Simulation summary

Calculations on La4Al3O10 [I4/mmm] with PBEsol yield an elastic constant C33 of 309.2 GPa, an elastic constant C44 of 113.1 GPa and a ν_VRH of 0.268. Calculations on YZr2Zn9 [R-3m] with PBEsol yield an elastic constant C33 of 178.8 GPa, an elastic constant C44 of 60.04 GPa, a ν_VRH of 0.281, an isotropic aggregate V_P of 4.895 km s⁻¹, a polycrystalline shear wave velocity of 2.700 km s⁻¹ and a Debye characteristic temperature from elastic data of 354.4 K. With r2SCAN, we obtain for NaLi3B4C4 [P-6m2] an elastic constant C33 of 215.6 GPa, an elastic constant C44 of 37.66 GPa, an excess enthalpy over a mechanical mixture of P-6m2 NaBC and P-6m2 LiBC of 30.66 meV/atom and a ν_VRH of 0.198. With PBEsol, we obtain for NbNi2Si2 [I4/mmm] an elastic constant C33 of 334.9 GPa, an elastic constant C44 of 91.58 GPa, a ν_VRH of 0.316, an isotropic aggregate V_P of 6.833 km s⁻¹, a polycrystalline shear wave velocity of 3.545 km s⁻¹ and a Debye characteristic temperature from elastic data of 506.9 K. With PBEsol+D3, we obtain for LiCuGa2Se4 [I-42m] an elastic constant C33 of 76.09 GPa, an elastic constant C44 of 27.35 GPa, a max. Γ phonon freq. (computed cell) of 413.5 1/cm, a ν_VRH of 0.330, an isotropic aggregate V_P of 4.114 km s⁻¹ and a polycrystalline shear wave velocity of 2.071 km s⁻¹. With PBEsol, we obtain for SrPdAl3 [I4mm] an elastic constant C33 of 119.8 GPa, an elastic constant C44 of 42.03 GPa, a ν_VRH of 0.285, an isotropic aggregate V_P of 5.271 km s⁻¹, a polycrystalline shear wave velocity of 2.890 km s⁻¹ and a Debye characteristic temperature from elastic data of 350.5 K. Calculations on Zr4WGe3 [I4/mcm] with PBEsol yield an elastic constant C33 of 300.7 GPa, an elastic constant C44 of 50.94 GPa, a max. Γ phonon freq. (computed cell) of 271.3 1/cm, a ν_VRH of 0.284, an isotropic aggregate V_P of 5.447 km s⁻¹ and a polycrystalline shear wave velocity of 2.991 km s⁻¹. Calculations on SrLa4Pt4 [I4/m] with PBEsol yield an elastic constant C33 of 125.1 GPa, an elastic constant C44 of 14.73 GPa, a ν_VRH of 0.327, an isotropic aggregate V_P of 3.028 km s⁻¹, a polycrystalline shear wave velocity of 1.535 km s⁻¹ and a Debye characteristic temperature from elastic data of 165.8 K. Calculations on Ti3TaCu2 [P4/mmm] with r2SCAN (remark: doubtful: this method may have relaxed the cell to another structure than the given one) yield an elastic constant C33 of 158.5 GPa and an elastic constant C44 of 70.21 GPa. With PBEsol, we obtain for Ga5AlN3As3 [P31m] an elastic constant C33 of 209.9 GPa, an elastic constant C44 of 41.84 GPa, a ν_VRH of 0.313, a Vickers hardness predicted by an empirical model of 6.348 GPa, an isotropic aggregate V_P of 5.339 km s⁻¹ and a polycrystalline shear wave velocity of 2.788 km s⁻¹. With PBEsol, we obtain for ordered Rb0.8K0.2F [I4/mmm] an elastic constant C33 of 61.11 GPa, an elastic constant C44 of 10.90 GPa, a ν_VRH of 0.283, an isotropic aggregate V_P of 3.662 km s⁻¹, a polycrystalline shear wave velocity of 2.013 km s⁻¹ and a Debye characteristic temperature from elastic data of 240.5 K. Calculations on BaY2O2 [I4/mmm] with PBEsol yield an elastic constant C33 of 52.22 GPa, an elastic constant C44 of 7.45 GPa and a ν_VRH of 0.275. Calculations on AlB2-type TaB2 [P6/mmm] with PBEsol yield an elastic constant C33 of 479.0 GPa, an elastic constant C44 of 233.9 GPa, a ν_VRH of 0.223, an isotropic aggregate V_P of 7.009 km s⁻¹, a polycrystalline shear wave velocity of 4.183 km s⁻¹ and a Debye characteristic temperature from elastic data of 661.3 K. In the lab, it shows a Debye temperature of 452 K (calorimetric, low temperature, acoustic modes only convention, low-temperature heat capacity). Calculations on Mg6Rh2Pd [P-3m1] with PBEsol yield an elastic constant C33 of 158.3 GPa, an elastic constant C44 of 34.57 GPa, a ν_VRH of 0.290, an isotropic aggregate V_P of 5.141 km s⁻¹, a polycrystalline shear wave velocity of 2.797 km s⁻¹ and a Debye characteristic temperature from elastic data of 364.4 K. With HSE06, we obtain for Zr3In2Al [P4/mmm] an elastic constant C33 of 165.1 GPa, an elastic constant C44 of 88.41 GPa, a ν_VRH of 0.252, an isotropic aggregate V_P of 5.156 km s⁻¹, a polycrystalline shear wave velocity of 2.968 km s⁻¹ and a Debye characteristic temperature from elastic data of 356.0 K. Calculations on Sc5GaTe4 [I4/m] with PBEsol yield an elastic constant C33 of 175.2 GPa, an elastic constant C44 of 25.97 GPa, a ν_VRH of 0.263, an isotropic aggregate V_P of 4.626 km s⁻¹, a polycrystalline shear wave velocity of 2.622 km s⁻¹ and a Debye characteristic temperature from elastic data of 302.0 K. Calculations on CaAuSb [P63mc] with r2SCAN yield an elastic constant C33 of 42.31 GPa, an elastic constant C44 of 26.58 GPa, a ν_VRH of 0.257, an isotropic aggregate V_P of 3.362 km s⁻¹, a polycrystalline shear wave velocity of 1.923 km s⁻¹ and a Debye characteristic temperature from elastic data of 216.8 K. With PBEsol, we obtain for Ti2Co3Ni4Al5 [P4mm] an elastic constant C33 of 253.6 GPa, an elastic constant C44 of 111.7 GPa and a ν_VRH of 0.312. With PBEsol, we obtain for Al2S2Se [I41md] an elastic constant C33 of 49.54 GPa, an elastic constant C44 of 21.12 GPa, a max. Γ phonon freq. (computed cell) of 500.2 1/cm, a ν_VRH of 0.226, an isotropic aggregate V_P of 4.490 km s⁻¹ and a polycrystalline shear wave velocity of 2.671 km s⁻¹. With PBEsol, we obtain for Ti2NbAl3 [P-3m1] an elastic constant C33 of 287.1 GPa, an elastic constant C44 of 44.96 GPa, a ν_VRH of 0.302, an isotropic aggregate V_P of 6.541 km s⁻¹, a polycrystalline shear wave velocity of 3.484 km s⁻¹ and a Debye characteristic temperature from elastic data of 459.4 K. With r2SCAN, we obtain for MgTaOs2 [P4/mmm] an elastic constant C33 of 278.6 GPa, an elastic constant C44 of 98.93 GPa, a ν_VRH of 0.285, an isotropic aggregate V_P of 4.721 km s⁻¹, a polycrystalline shear wave velocity of 2.587 km s⁻¹ and a Debye characteristic temperature from elastic data of 344.8 K. With r2SCAN, we obtain for ZrTiAg [P4/nmm] an elastic constant C33 of 185.1 GPa, an elastic constant C44 of 55.04 GPa, a ν_VRH of 0.333, an isotropic aggregate V_P of 4.883 km s⁻¹, a polycrystalline shear wave velocity of 2.442 km s⁻¹ and a Debye characteristic temperature from elastic data of 305.0 K. With PBEsol, we obtain for Pt3AuZn2 [P4/mmm] an elastic constant C33 of 229.4 GPa, an elastic constant C44 of 79.75 GPa, a ν_VRH of 0.377, an isotropic aggregate V_P of 4.066 km s⁻¹, a polycrystalline shear wave velocity of 1.809 km s⁻¹ and a Debye characteristic temperature from elastic data of 248.5 K. Calculations on La4PS3 [I4/mmm] with r2SCAN yield an elastic constant C33 of 193.1 GPa, an elastic constant C44 of 29.46 GPa, a ν_VRH of 0.265, an isotropic aggregate V_P of 5.141 km s⁻¹, a polycrystalline shear wave velocity of 2.909 km s⁻¹ and a Debye characteristic temperature from elastic data of 324.6 K. With HSE06, we obtain for HfZrPtAu [P4mm] an elastic constant C33 of 219.8 GPa, an elastic constant C44 of 86.45 GPa, a ν_VRH of 0.305, an isotropic aggregate V_P of 4.126 km s⁻¹, a polycrystalline shear wave velocity of 2.184 km s⁻¹ and a Debye characteristic temperature from elastic data of 272.0 K. With vdW-DF2, we obtain for LaYCd6 [P4/mmm] an elastic constant C33 of 53.41 GPa, an elastic constant C44 of 22.89 GPa, a ν_VRH of 0.350, an isotropic aggregate V_P of 3.039 km s⁻¹, a polycrystalline shear wave velocity of 1.460 km s⁻¹ and a Debye characteristic temperature from elastic data of 164.0 K. With PBEsol, we obtain for Sc2ZrN2 [R-3m] an elastic constant C33 of 253.8 GPa, an elastic constant C44 of 10.50 GPa and a ν_VRH of 0.345. Calculations on Y8SnSb3Te4 [R-3m] with HSE06 yield an elastic constant C33 of 93.41 GPa, an elastic constant C44 of 52.80 GPa and a ν_VRH of 0.248. With PBEsol, we obtain for Ca3GeN3 [R-3] an elastic constant C33 of 134.1 GPa, an elastic constant C44 of 54.39 GPa, a ν_VRH of 0.226, an isotropic aggregate V_P of 6.615 km s⁻¹, a polycrystalline shear wave velocity of 3.938 km s⁻¹ and a Debye characteristic temperature from elastic data of 516.0 K. Calculations on La2GaAl2Ge [P-6m2] with PBEsol yield an elastic constant C33 of 99.17 GPa, an elastic constant C44 of 64.93 GPa, a ν_VRH of 0.201, an isotropic aggregate V_P of 5.135 km s⁻¹, a polycrystalline shear wave velocity of 3.142 km s⁻¹ and a Debye characteristic temperature from elastic data of 361.8 K. With PBEsol, we obtain for Mg5Ta4 [I4/mmm] an elastic constant C33 of 141.6 GPa, an elastic constant C44 of 79.95 GPa, a max. Γ phonon freq. (computed cell) of 284.2 1/cm, a ν_VRH of 0.243, an isotropic aggregate V_P of 4.320 km s⁻¹ and a polycrystalline shear wave velocity of 2.517 km s⁻¹. With r2SCAN, we obtain for ScPd6Pb2 [P-62m] an elastic constant C33 of 133.8 GPa, an elastic constant C44 of 30.20 GPa, a ν_VRH of 0.374, an isotropic aggregate V_P of 3.777 km s⁻¹, a polycrystalline shear wave velocity of 1.692 km s⁻¹ and a Debye characteristic temperature from elastic data of 218.2 K.